Simulation summary

Formula, Space group, Method, Result
tetragonal BaZnIn2Sn, "I4mm, No. 107", r²SCAN, zz component of the Sn electric-field-gradient tensor in its principal axis system -2.01 ×10²¹ V/m²; electric field gradient asymmetry η at the tin nucleus 0.00
hexagonal DyRh3B2, "P6/mmm, No. 191", r²SCAN, ρ × λ (worst axis) 28.3 ×10⁻¹⁶ Ω m²